## gas-phase reaction SnH3(SiH3) → SnH3 + SiH3
r²SCAN-D4//PBE0-D3(BJ) results
bond dissociation enthalpy (BDE) at 298 K: 259.2 kJ mol⁻¹

## gas-phase reaction SeCl(SH) → SeCl + SH
CCSD(T)//PBE0-D3(BJ) results
remark: not checked against measurements
bond dissociation enthalpy (BDE) at 298 K: 230.3 kJ mol⁻¹

## gas-phase reaction CrO2 → CrO + O
CCSD(T)//PBE0-D3(BJ) results
remark: not checked against measurements; a large T1 diagnostic
bond dissociation enthalpy (BDE) at 298 K: 521.5 kJ mol⁻¹

## gas-phase reaction MoF5(NCO) → MoF5 + NCO
PBE0-D3(BJ) results
remark: not checked against measurements
bond dissociation enthalpy (BDE) at 298 K: 238.7 kJ mol⁻¹
molar reaction entropy Δ_rS_m at 298 K and 1 bar: 188 J/(mol K)

## gas-phase reaction SnH3(vinyl) → SnH3 + vinyl
r²SCAN-D4//PBE0-D3(BJ) results
remark: not checked against measurements
bond dissociation enthalpy (BDE) at 298 K: 287.9 kJ mol⁻¹

## gas-phase reaction GeBr4 → GeBr3 + Br
ωB97M-V//PBE0-D3(BJ) results
bond dissociation enthalpy (BDE) at 298 K: 285.8 kJ mol⁻¹
reaction Gibbs energy, Δ<sub>r</sub>G, at T = 298 K and p = 1 bar: 240 kJ mol⁻¹
reaction Gibbs energy, Δ<sub>r</sub>G, at T = 500 K and p = 1 bar: 208 kJ mol⁻¹
reaction Gibbs energy, Δ<sub>r</sub>G, at T = 700 K and p = 1 bar: 176 kJ mol⁻¹

## gas-phase reaction GaEt3(OMe2) → GaEt3 + Me2O
ωB97M(2)//PBE0-D3(BJ) results
remark: this method missed its lab check
bond dissociation enthalpy (BDE) at 298 K: 53.4 kJ mol⁻¹

## gas-phase reaction GaMe2(OH) → GaMe(OH) + Me
r²SCAN-D4//PBE0-D3(BJ) results
remark: not checked against measurements
bond dissociation enthalpy (BDE) at 298 K: 285.6 kJ mol⁻¹

## gas-phase reaction Al(OSiMe3)3 → Al(OSiMe3)2 + OSiMe3
ωB97M(2)//PBE0-D3(BJ) results
remark: not checked against measurements
bond dissociation enthalpy (BDE) at 298 K: 560.0 kJ mol⁻¹

## gas-phase reaction BH2Br → BH2 + Br
ωB97M-V//PBE0-D3(BJ) results
remark: not checked against measurements
bond dissociation enthalpy (BDE) at 298 K: 442.8 kJ mol⁻¹
reaction Gibbs energy, Δ<sub>r</sub>G, at T = 298 K and p = 1 bar: 406 kJ mol⁻¹
reaction Gibbs energy, Δ<sub>r</sub>G, at T = 500 K and p = 1 bar: 381 kJ mol⁻¹
reaction Gibbs energy, Δ<sub>r</sub>G, at T = 700 K and p = 1 bar: 355 kJ mol⁻¹

## gas-phase reaction SnMe3I → SnMe2I + Me
ωB97M-V//PBE0-D3(BJ) results
bond dissociation enthalpy (BDE) at 298 K: 286.0 kJ mol⁻¹
reaction Gibbs energy, Δ<sub>r</sub>G, at T = 298 K and p = 1 bar: 237 kJ mol⁻¹
reaction Gibbs energy, Δ<sub>r</sub>G, at T = 500 K and p = 1 bar: 202 kJ mol⁻¹
reaction Gibbs energy, Δ<sub>r</sub>G, at T = 700 K and p = 1 bar: 168 kJ mol⁻¹

## the gas-phase reaction AlCl2(OMe) → AlCl(OMe) + Cl
ωB97M(2)//PBE0-D3(BJ) results
remark: not checked against measurements
bond dissociation enthalpy (BDE) at 298 K: 485.1 kJ mol⁻¹